DFT results

DFT (r2SCAN) gives Ge at the Co position in Heusler Co2FeSi (1 of 16 replaced) an average DOS within approximately ±0.4 eV of the Fermi level of 0.498 states/eV per atom, a spin polarization P close to the Fermi level of -44.92 %, a total magnetization of the cell of 46.92 Bohr magnetons and a maximum site-projected spin moment of 3.150 Bohr magnetons. SOGGA predicts that neutral Y on the Al site in tetragonal intermetallic Y2ZnAl (P4/mmm, No. 123) (32 atoms per supercell) has an average DOS within approximately ±0.4 eV of the Fermi level of 0.869 states/eV per atom. N12 predicts that tetragonal intermetallic V4Ni5 (I4/mmm, No. 139) has an average DOS within approximately ±0.4 eV of the Fermi level of 1.208 states/eV per atom. hybrid DFT (HSE06) predicts that a neutral Zr vacancy in HfZrN2 (P-6m2) (48-atom cell) has an average DOS within approximately ±0.4 eV of the Fermi level of 0.206 states/eV per atom. HSE03 predicts that a neutral C interstitial defect in monoclinic intermetallic Ag2CuAl (P2/m, No. 10) (32 atoms per supercell) has an average DOS within approximately ±0.4 eV of the Fermi level of 0.234 states/eV per atom. DFT (r2SCAN) gives a neutral S vacancy (site 2 of 3) in monoclinic NbW2S3Te3 (Cm, No. 8) (27 atoms per supercell) an average DOS within approximately ±0.4 eV of the Fermi level of 0.372 states/eV per atom. DFT (LDA) predicts that Sn substituting for W in WRh3 (P63/mmc) (25% Sn) has an average DOS within approximately ±0.4 eV of the Fermi level of 0.763 states/eV per atom. DFT (LDA) predicts that Ta2WSnS8 (P1) has an average DOS within approximately ±0.4 eV of the Fermi level of 0.384 states/eV per atom.